First-principles data

Formula  Symmetry  Theory  Formation energy [eV/atom]
monoclinic PbMn2I6  #12  r2SCAN+U+rVV10  -0.79